gaseous ZnEt2(SMe2), name: (dimethyl sulfide)diethylzinc; binary-encounter-Bethe (BEB) theory on G0W0 levels//ωB97X-D3(BJ) (remark: not checked against measurements); total electron ionization cross section at 10 eV 0.551 Å²; total electron ionization cross section at 12 eV 1.48 Å²; total electron ionization cross section at 15 eV 4.28 Å²; total electron ionization cross section at 20 eV 9.76 Å²; total electron ionization cross section at 30 eV 17.6 Å²; total electron ionization cross section at 50 eV 24.0 Å²
gaseous SiMe3(CH2Ph), name: (benzyl)trimethylsilane; binary-encounter-Bethe (BEB) theory on G0W0 levels//ωB97X-D3(BJ) (remark: not checked against measurements); total electron ionization cross section at 10 eV 0.474 Å²; total electron ionization cross section at 12 eV 1.62 Å²; total electron ionization cross section at 15 eV 4.85 Å²; total electron ionization cross section at 20 eV 11.9 Å²; total electron ionization cross section at 30 eV 21.7 Å²; total electron ionization cross section at 50 eV 29.2 Å²
gaseous TaCl4(SMe), name: tetrachloro(methanethiolato)tantalum; binary-encounter-Bethe (BEB) theory on G0W0 levels//ωB97X-D3(BJ) (remark: not checked against measurements); total electron ionization cross section at 10 eV 0.000622 Å²; total electron ionization cross section at 12 eV 0.674 Å²; total electron ionization cross section at 15 eV 3.86 Å²; total electron ionization cross section at 20 eV 10.2 Å²; total electron ionization cross section at 30 eV 18.3 Å²; total electron ionization cross section at 50 eV 24.3 Å²
gaseous MoCl5(AsH3), name: (arsine)pentachloromolybdenum; binary-encounter-Bethe (BEB) theory on Hartree-Fock orbitals with an ωB97M-V threshold (remark: not checked against measurements; its ionization threshold is unsure); total electron ionization cross section at 10 eV 0.0646 Å²
gaseous V(O)Et3, name: triethyloxovanadium; binary-encounter-Bethe (BEB) theory on G0W0 levels//ωB97X-D3(BJ) (remark: not checked against measurements); total electron ionization cross section at 10 eV 0.117 Å²; total electron ionization cross section at 12 eV 0.819 Å²; total electron ionization cross section at 15 eV 3.19 Å²; total electron ionization cross section at 20 eV 8.55 Å²; total electron ionization cross section at 30 eV 16.3 Å²; total electron ionization cross section at 50 eV 22.6 Å²
gaseous SnF(dmamp), name: (1-dimethylamino-2-methyl-2-propoxo)fluorotin; binary-encounter-Bethe (BEB) theory on G0W0 levels//ωB97X-D3(BJ) (remark: not checked against measurements); total electron ionization cross section at 10 eV 0.242 Å²; total electron ionization cross section at 12 eV 1.05 Å²; total electron ionization cross section at 15 eV 3.32 Å²; total electron ionization cross section at 20 eV 8.87 Å²; total electron ionization cross section at 30 eV 17.2 Å²; total electron ionization cross section at 50 eV 24.3 Å²
gaseous AlCl(SH), name: chloro(sulfanyl)aluminium; binary-encounter-Bethe (BEB) theory on G0W0 levels//ωB97X-D3(BJ) (remark: not checked against measurements); total electron ionization cross section at 10 eV 0.200 Å²; total electron ionization cross section at 12 eV 0.759 Å²; total electron ionization cross section at 15 eV 2.51 Å²; total electron ionization cross section at 20 eV 5.40 Å²; total electron ionization cross section at 30 eV 8.78 Å²; total electron ionization cross section at 50 eV 10.9 Å²
gaseous GaMe2(NC4H8), name: dimethyl(pyrrolidino)gallium; binary-encounter-Bethe (BEB) theory on G0W0 levels//ωB97X-D3(BJ) (remark: not checked against measurements); total electron ionization cross section at 10 eV 0.361 Å²; total electron ionization cross section at 12 eV 1.13 Å²; total electron ionization cross section at 15 eV 3.62 Å²; total electron ionization cross section at 20 eV 8.84 Å²; total electron ionization cross section at 30 eV 16.3 Å²; total electron ionization cross section at 50 eV 22.2 Å²
gaseous CrS2, name: chromium disulfide; binary-encounter-Bethe (BEB) theory on Hartree-Fock orbitals with an ωB97M-V threshold (remark: not checked against measurements; its ionization threshold is unsure; Hartree-Fock's electronic state differs from DFT's, so it's rougher; spin-contaminated); total electron ionization cross section at 10 eV 0.208 Å²; total electron ionization cross section at 12 eV 1.16 Å²
gaseous Te(OMe), name: methoxotellurium; binary-encounter-Bethe (BEB) theory on G0W0 levels//ωB97X-D3(BJ) (remark: not checked against measurements); total electron ionization cross section at 10 eV 0.590 Å²; total electron ionization cross section at 12 eV 1.41 Å²; total electron ionization cross section at 15 eV 2.77 Å²; total electron ionization cross section at 20 eV 4.96 Å²; total electron ionization cross section at 30 eV 7.89 Å²; total electron ionization cross section at 50 eV 9.94 Å²
gaseous GaMe(NCO), name: (isocyanato)(methyl)gallium; binary-encounter-Bethe (BEB) theory on G0W0 levels//ωB97X-D3(BJ) (remark: not checked against measurements); total electron ionization cross section at 10 eV 0.199 Å²; total electron ionization cross section at 12 eV 0.576 Å²; total electron ionization cross section at 15 eV 1.54 Å²; total electron ionization cross section at 20 eV 3.85 Å²; total electron ionization cross section at 30 eV 7.21 Å²; total electron ionization cross section at 50 eV 10.2 Å²
gaseous SnMe3(CH2tBu), name: trimethyl(neopentyl)tin; binary-encounter-Bethe (BEB) theory on G0W0 levels//ωB97X-D3(BJ) (remark: not checked against measurements); total electron ionization cross section at 10 eV 0.107 Å²; total electron ionization cross section at 12 eV 1.13 Å²; total electron ionization cross section at 15 eV 4.17 Å²; total electron ionization cross section at 20 eV 11.2 Å²; total electron ionization cross section at 30 eV 20.8 Å²; total electron ionization cross section at 50 eV 28.0 Å²